Computed values

formula & symmetry & method & result \\
\hline
Zn$_2$K$_3$HF$_6$ & I4/mmm, #139 & r2SCAN & calculated lowest direct bandgap 5.27 eV \\
CsPO2F2 & Pnma & r2SCAN & hole eff. mass (b direction) 19 m_e; hole effective mass along c 36 m_e; m$_h$* along a 47 m_e \\
MnCeBa$_2$S$_5$ & Cmc2$_1$, #36 & r2SCAN+rVV10 & ΔE$_{hull}$ 22 meV per atom; atomization energy per atom 5.13 eV/atom; crystallographic density D$_x$ 4.42 g/cm³ \\
C$_{10}$H$_{18}$CoN$_2$O$_8$ & P2$_1$/c, #14 & r2SCAN+rVV10 & net magnetization 0.08 μB/atom \\
Cu$_2$Pd$_8$S & Immm, #71 & r2SCAN & n(Pd 4d) per atom summed over filled states 9.3; occupied Pd 4d band center relative to the Fermi level -2.59 eV; n(Cu 3d) per atom summed over filled states 9.8; occupied Cu 3d band center relative to the Fermi level -1.86 eV; n(S 3p) per atom summed over filled states 4.1; occupied S 3p band center relative to the Fermi level -6.40 eV \\
Pd2Cu5Zn & Pbam & r2SCAN & free-carrier plasma frequency 5.78 eV; root mean square (RMS) electron velocity on the Fermi surface 8.59 ×10⁵ m/s; electrical resistivity times electron MFP 13.4 ×10⁻¹⁶ Ω m²; minimum plasma frequency 5.67 eV; highest plasma frequency ω$_p$ in any direction 5.94 eV; product of bulk resistivity and mean free path (ρ$_{0λ}$) along the optimal axis 12.4 ×10⁻¹⁶ Ω m² \\
Cs5AmO6 & C2/m & r2SCAN & mean Bader charge on cesium atoms 0.83 e; mean Bader charge on americium atoms 2.54 e; mean Bader charge on oxygen atoms -1.11 e \\
Bi$_3$SnLa$_8$Te$_4$ & R$\bar{3}$m, #166 & r2SCAN+rVV10 & mean Bader charge on lanthanum atoms 1.54 e; mean Bader charge on tin atoms -1.83 e; mean Bader charge on bismuth atoms -1.62 e; mean Bader charge on tellurium atoms -1.40 e \\
Mn$_2$ThSi$_2$ & I4/mmm, #139 & r2SCAN & free-carrier plasma frequency 2.37 eV; root mean square (RMS) electron velocity on the Fermi surface 3.32 ×10⁵ m/s; electrical resistivity times electron MFP 30.3 ×10⁻¹⁶ Ω m²; minimum plasma frequency 2.07 eV; highest plasma frequency ω$_p$ in any direction 2.87 eV; product of bulk resistivity and mean free path (ρ$_{0λ}$) along the optimal axis 21.4 ×10⁻¹⁶ Ω m² \\
Cu$_2$PdNb & Pmmn, #59 & r2SCAN & n(Nb 4d) per atom summed over filled states 4.4; occupied Nb 4d band center relative to the Fermi level -2.68 eV; n(Pd 4d) per atom summed over filled states 9.2; occupied Pd 4d band center relative to the Fermi level -3.88 eV; n(Cu 3d) per atom summed over filled states 9.7; occupied Cu 3d band center relative to the Fermi level -3.26 eV \\
ordered MnAs$_{0.75}$P$_{0.25}$ & Pmm2, #25 & r2SCAN & atomic volume 16.7 Å³/atom \\
UBa$_2$Cs$_3$Te$_6$ & C2/m, #12 & r2SCAN+rVV10 & nearest-neighbour U–Te distance 3.03 angstrom; nearest-neighbour Ba–Te distance 3.47 angstrom; nearest-neighbour Cs–Te distance 3.75 angstrom \\
Au$_2$Rb$_6$H$_3$Br & C2/m, #12 & r2SCAN+rVV10 shifted to the HSE06 gap & refractive index n for 589 nm light polarised at 9° to the c axis 2.04; n (λ = 589 nm, E nearly ⊥ bc) 2.33; index of refraction along b at a wavelength of 589 nm 3.64 \\
Pt6CuIn & P4/mmm & r2SCAN & mean Bader charge on platinum atoms -0.28 e; mean Bader charge on copper atoms 0.51 e; mean Bader charge on indium atoms 1.17 e \\
Cu$_7$P$_{12}$S$_9$Cl$_7$ & P6$_3$mc, #186 & r2SCAN & conduction-band density-of-states effective mass 5.4 m_e; conduction band effective density of states N$_c$ at 300 K 3.2e+20 cm^-3; energy distance from the lowest conduction band to the next 0.00 eV; hole effective mass 3.3 m_e; hole DOS effective mass 3.6 m_e; effective density of states at the valence band edge at 300 K 1.7e+20 cm^-3 \\
MoBrCl$_3$ & P$\bar{1}$, #2 & r2SCAN+U+rVV10 & E$_f$ -0.92 eV/atom \\